Computed values

[HSE06 on r²SCAN geometries] amorphous mixed oxide of indium, gallium and zinc in the atomic proportions 4:1:1, In atom (bonded to 6 O; 3.89 Å from the defect) at an O vacancy with one H 4.2 Å away (charge -1; as H on metal; the missing O was bonded to 1 In and 2 Ga; the metals nearest to the vacant site are Zn at 1.7 Å, In at 1.8 Å, In at 2.3 Å, In at 2.4 Å and Ga at 3.5 Å) (remark: such values missed their lab check, which had only other elements; a learned potential made the glass; metals trap two of the electrons, and in HSE06 such forms are almost never as stable as charge +1): ¹¹⁵In quadrupolar coupling constant C_Q = 245 MHz
[HSE06 on r²SCAN geometries] amorphous In-Ga-Zn oxide (In:Ga:Zn = 10:1:1), In atom (bonded to 5 O; 3.97 Å from the defect) at an O vacancy holding two H (charge +2; as one H on metal and a hydroxyl; the missing O was bonded to 2 In and 1 Ga; nearest metals Ga at 1.8 Å, In at 2.0 Å, In at 2.3 Å, In at 3.2 Å and In at 3.5 Å) (remark: such values missed their lab check, which had only other elements; a learned potential made the glass; the sign means little, as η is near 1): ¹¹⁵In quadrupolar coupling constant C_Q = 269 MHz
[HSE06 on r²SCAN geometries] amorphous In-Ga-Zn oxide (In:Ga:Zn = 2:3:1), In atom (with a share of the trapped electrons; neighbours O at 2.09, 2.27, 2.30, 2.46 and 2.50 Å; nearest metal In at 2.85 Å; 2.3 Å from the defect) at an O vacancy (charge 0; the missing O was bonded to 3 In and 1 Ga; nearest metals In at 1.7 Å, In at 2.3 Å, Ga at 2.5 Å, Ga at 2.8 Å and In at 2.8 Å) (remark: such values missed their lab check, which had only other elements; a learned potential made the glass): ¹¹⁵In quadrupolar coupling constant C_Q = -250 MHz, asymmetry parameter of the nuclear quadrupole interaction = 0.74
[r²SCAN with semicore states] amorphous In2O3 (a-In2O3), In atom (bonded to 6 O at 2.12 to 2.31 Å) (the higher in coupling of 2 such), defect-free, quenched sample 6 (remark: such values missed their lab check, which had only other elements; a learned potential made the glass): ¹¹⁵In quadrupolar coupling constant C_Q = 179 MHz
[r2SCAN] a-InZnO (In:Zn = 2:1), In atom (bonded to 6 O; 3.76 Å from the defect) at an O vacancy holding one H (charge -1; as H on metal; the missing O was bonded to 3 In; nearest metals In at 1.7 Å, In at 1.9 Å, In at 2.2 Å, In at 3.3 Å and In at 3.7 Å) (remark: such values missed their lab check, which had only other elements; a learned potential made the glass; it may ionize in a larger cell; metals trap two of the electrons, and in HSE06 such forms are almost never as stable as charge +1; the sign means little, as η is near 1): ¹¹⁵In quadrupolar coupling constant C_Q = 179 MHz, asymmetry parameter of the nuclear quadrupole interaction = 0.99
[r2SCAN] a-InGaO (In:Ga = 3:1), In atom (bonded to 5 O; 3.84 Å from the defect) at an O vacancy holding one H (charge +1; as H on metal; the missing O was bonded to 3 In and 1 Ga; nearest metals In at 2.0 Å, In at 2.4 Å, Ga at 2.5 Å, In at 2.6 Å and In at 2.8 Å) (remark: such values missed their lab check, which had only other elements; a learned potential made the glass; includes a lasting rearrangement of the glass): ¹¹⁵In quadrupolar coupling constant C_Q = -206 MHz, asymmetry parameter of the nuclear quadrupole interaction = 0.51
[r2SCAN] amorphous In-Ga-Zn oxide (In:Ga:Zn = 2:1:3), In atom (bonded to 5 O; 3.78 Å from the defect) at an O vacancy holding one H (charge +1; as H on metal; the missing O was bonded to 1 In, 1 Ga and 1 Zn; nearest metals Zn at 1.9 Å, In at 2.2 Å, In at 3.0 Å, Zn at 3.1 Å and Zn at 3.1 Å) (remark: such values missed their lab check, which had only other elements; a learned potential made the glass; includes a lasting rearrangement of the glass): ¹¹⁵In quadrupolar coupling constant C_Q = 412 MHz, asymmetry parameter of the nuclear quadrupole interaction = 0.35
[LAK on r²SCAN geometries] a-InGaO (In:Ga = 2:1), In atom (bonded to 5 O; to 6 O without the defect; 2.35 Å from the defect) at an O vacancy holding one H (charge -1; as H on metal; the missing O was bonded to 2 In and 1 Ga; nearest metals Ga at 1.9 Å, In at 2.1 Å, In at 2.3 Å, In at 3.2 Å and Ga at 3.3 Å) (remark: such values missed their lab check, which had only other elements; a learned potential made the glass; metals trap two of the electrons, and in HSE06 such forms are almost never as stable as charge +1): ¹¹⁵In quadrupolar coupling constant C_Q = 187 MHz
[LAK on r²SCAN geometries] amorphous mixed oxide of indium, gallium and zinc in the atomic proportions 2:1:2, In atom (bonded to 5 O at 2.08 to 2.19 Å), defect-free, quenched sample 6 (remark: such values missed their lab check, which had only other elements; a learned potential made the glass): ¹¹⁵In quadrupolar coupling constant C_Q = -54 MHz
[r²SCAN with semicore states] a-InZnO (In:Zn = 5:1), In atom (bonded to 6 O at 2.08 to 2.31 Å), defect-free, quenched sample 6 (remark: such values missed their lab check, which had only other elements; a learned potential made the glass): ¹¹⁵In quadrupolar coupling constant C_Q = -298 MHz
[HSE06 on r²SCAN geometries] amorphous mixed oxide of indium, gallium and zinc in the atomic proportions 1:2:1, In atom (bonded to 6 O; 3.04 Å from the defect) at interstitial H (charge +1; as a hydroxyl; nearest metals Ga at 2.4 Å, Ga at 2.5 Å, In at 2.6 Å, Ga at 2.7 Å and In at 3.0 Å) (remark: such values missed their lab check, which had only other elements; a learned potential made the glass): ¹¹⁵In quadrupolar coupling constant C_Q = 431 MHz
[r²SCAN with semicore states] amorphous mixed oxide of indium, gallium and zinc in the atomic proportions 5:1:3, In atom (bonded to 5 O at 2.08 to 2.21 Å), defect-free, quenched sample 6 (remark: such values missed their lab check, which had only other elements; a learned potential made the glass): ¹¹⁵In quadrupolar coupling constant C_Q = 321 MHz